## (101)-oriented α-cristobalite SiO2 with 4.9 single surface silanol groups per square nanometer, etch step (*NH)2(*O)SiF + HCl(g) → (*NH)2SiClF + *OH (HCl breaking the Si-O back bond; NH in place of two of the site's O neighbours), 1.63 nm² cell
HSE06-D3(BJ)//r2SCAN+rVV10 with a CCSD(T) cluster correction results
remark: not checked against measurements
E_ads = E(surface + reactant) − E(surface) − E(reactant): -0.48 eV
energy of reaction (infinitely separated reactants to product): 0.53 eV

## Si(100)-(2×1), with one H on each dimer atom, etch step (*Si)2(*SiH)SiF + HF(g) → (*Si)(*SiH)SiF2 + *SiH (HF breaking the Si-Si back bond; biaxially strained by +2%), 1.23 nm² cell
rev-vdW-DF2//r2SCAN+rVV10 results
remark: not checked against measurements
E_ads = E(surface + reactant) − E(surface) − E(reactant): -0.36 eV
energy of reaction (infinitely separated reactants to product): -0.80 eV

## Si0.5Ge0.5(100)-(2×1) with one H per dimer atom, etch step (*Ge)(*GeH)(*Si)SiH + H2O(g) → (*Ge)(*GeH)(*Si)Si(OH) + H2(g) (H2O replacing H), at a site where one Si atom starts bonded to H at 1.49, Si at 2.36, Ge at 2.40, Ge at 2.45 Å, 1.22 nm² cell
ωB97M-V//r2SCAN+rVV10 results
remark: not checked against measurements; one random arrangement of the alloy
E_ads of the reactant prior to reaction (more negative = stronger binding): -0.26 eV
reaction energy from the separated reactants to the separated products: -0.55 eV
energy of the adsorbed product state with respect to the separated reactants: -0.65 eV
ΔE_des of the gaseous product: 0.10 eV

## β-Si3N4(10-10) bearing 4.5 NH2 groups and 4.5 NH groups per nm², reaction NH2* + HCOOH → O2CH* + NH3 (surface group's replacement), 1.32 nm² cell
RPBE//r2SCAN+rVV10 results
remark: not checked against measurements
adsorption energy before reaction, E(adsorbed) − E(separated): -0.28 eV
reaction energy from separated reactants to separated products: -0.28 eV
pre-desorption reaction energy, from separated reactants to adsorbed products: -0.32 eV
energy of desorption of the gaseous product: 0.04 eV

## otherwise Cl-covered Ge(001)-2×1, reaction Si3H8(g) → Si2H5* + SiH3* (dissociative adsorption) at the two atoms of one dimer (bare Ge and bare Ge), 2.56 nm² cell
HSE06-D3(BJ)//r2SCAN+rVV10 results
remark: not checked against measurements
adsorption energy before reaction, E(adsorbed) − E(separated): -1.08 eV
product energy referenced to the separated reactants, at the energetically preferred site found: -2.54 eV

## hydroxylated α-Al2O3(0001) with 15.3 bridging OH/nm², reaction O-H* + Zr(NEtMe)4 → O-Zr(NEtMe)3* + HNEtMe (first ligand exchange), 1.37 nm² cell
r2SCAN+rVV10 results
remark: not checked against measurements
adsorption energy before reaction, E(adsorbed) − E(separated): -1.37 eV
reaction energy from separated reactants to separated products, best site found: -2.20 eV
pre-desorption reaction energy, from separated reactants to adsorbed products: -0.91 eV

## clean m-ZrO2(-111), ligand transfer O* + SF4 → O-SF3* + F*, which hands F to a top Zr atom (originally bonded to 6 O), 1.33 nm² cell
HSE06-D3(BJ)//r2SCAN+rVV10 results
remark: not checked against measurements
E_ads of the reactant prior to reaction (more negative = stronger binding): -0.77 eV
product energy with respect to the separated reactants: -1.86 eV
energy change of reaction from isolated reactants to product, best site found: -1.94 eV

## AlN(000-1) with adsorbed H, reaction H(g) + H* → H2(g) (abstraction by a radical) at a surface N atom, H on three top atoms in four, 1.00 nm² cell
rev-vdW-DF2//r2SCAN+rVV10 results
remark: not checked against measurements
adsorption energy before reaction, E(adsorbed) − E(separated): -0.12 eV
reaction energy from separated reactants to separated products: -0.08 eV
pre-desorption reaction energy, from separated reactants to adsorbed products: -0.15 eV
energy of desorption of the gaseous product: 0.07 eV

## bare MgO(100), etch step Br2(g) → Br (on 1 Mg) + Br (on 1 O) (Br2 breaking its Br-Br bond), 1.41 nm² cell
HSE06-D3(BJ)//r2SCAN+rVV10 results
remark: not checked against measurements
E_ads = E(surface + reactant) − E(surface) − E(reactant): -0.91 eV

## Cl-covered Si(001)-2×1, with one C atom just under the site, reaction SiCl2(g) + Cl* → SiCl3* (insertion in a surface bond) at a surface Si atom, 2.36 nm² cell
r2SCAN+rVV10 results
remark: not checked against measurements
adsorption energy before reaction, E(adsorbed) − E(separated): -0.31 eV
E_rxn (product vs. separated reactants): -1.38 eV

## H-terminated GaN(0001) apart from the reaction site, reaction NH3(g) + C2H5* → NH2* + C2H6(g) (exchange with a surface group; the molecule's H atom bonds to the surface group's C atom, and the rest of the molecule stays on the surface) at a surface Ga atom, H on three top atoms in four, a neighbouring Ga bears H, 1.05 nm² cell
rev-vdW-DF2//r2SCAN+rVV10 results
remark: not checked against measurements
adsorption energy before reaction, E(adsorbed) − E(separated): -1.71 eV
reaction energy from separated reactants to separated products: -0.65 eV
pre-desorption reaction energy, from separated reactants to adsorbed products: -1.01 eV
energy of desorption of the gaseous product: 0.36 eV

## F-terminated m-HfO2(-111) (18.3 F nm⁻²), ligand transfer F* + B(CH3)3 → CH3* + BF(CH3)2, which hands CH3 to a top Hf atom (originally bonded to 5 F and 3 O), 1.31 nm² cell
HSE06-D3(BJ)//r2SCAN+rVV10 results
remark: not checked against measurements; the starting site has a lower form; the surface is metastable, as it has a lower form
E_ads of the reactant prior to reaction (more negative = stronger binding): -0.45 eV
reaction energy from the separated reactants to the separated products: 0.66 eV
energy of the adsorbed product state with respect to the separated reactants: 0.57 eV
ΔE_des of the gaseous product: 0.09 eV